Simulation summary

At the PBE0-D3(BJ)//ωB97X-D3(BJ) level, the gas-phase ion-pair formation e⁻ + RhMe3 → RhMe2⁺ + CH3⁻ + e⁻ (remark: not checked against measurements; a ground state's spin is unsure) shows a 0 K thermochemical threshold energy of 10.35 eV. At the CCSD(T)//ωB97X-D3(BJ) level, the gas-phase dissociative ionization e⁻ + GaCl(OMe) → Ga(OMe)⁺ + Cl + 2 e⁻ (remark: not checked against measurements) shows a 0 K thermochemical threshold energy of 11.20 eV. At the B2GP-PLYP-D3(BJ)//ωB97X-D3(BJ) level, the gas-phase ion-pair formation e⁻ + SeCl(OiPr) → Se(OiPr)⁺ + Cl⁻ + e⁻ (remark: not checked against measurements) shows a 0 K thermochemical threshold energy of 7.34 eV. At the PBE0-D3(BJ)//ωB97X-D3(BJ) level, neutral loss of SiH3 on electron ionization of gas-phase La(SiH3)3 (giving rearranged La(SiH3)2⁺ + 2e⁻) (remark: not checked against measurements) shows a 0 K thermochemical threshold energy of 7.57 eV. According to ωB97M-V//ωB97X-D3(BJ), the gas-phase dissociative ionization e⁻ + C3F8 → i-C3F7 + F⁺ + 2 e⁻ (parent molecule: octafluoropropane) has a 0 K thermochemical threshold energy of 22.43 eV. According to ωB97M-V//ωB97X-D3(BJ), the fragmentation of an isolated GaH2(OH2) molecule into GaH2⁻ and H2O upon electron attachment (remark: not checked against measurements) has a 0 K thermochemical threshold energy of -0.81 eV. At the r2SCAN-D4//ωB97X-D3(BJ) level, the gas-phase dissociative electron attachment e⁻ + TiF3(NH2) → TiF2(NH2) + F⁻ (remark: not checked against measurements) shows a 0 K thermochemical threshold energy of 2.73 eV. At the PBE0-D3(BJ)//ωB97X-D3(BJ) level, the gas-phase dissociative ionization e⁻ + VO2Cl → VO2⁺ + Cl + 2 e⁻ (remark: not checked against measurements) shows a 0 K thermochemical threshold energy of 12.94 eV.